Computed values

[DFT (r2SCAN)] P at the (10-11)[1-210] symmetric tilt grain boundary in hcp Ru, substituting for Ru 1.9 Å from the boundary plane, one solute atom per 0.66 nm² (remark: this method missed its lab check): segregation energy relative to a substitutional site in bulk Ru (negative = favorable segregation) = -0.14 eV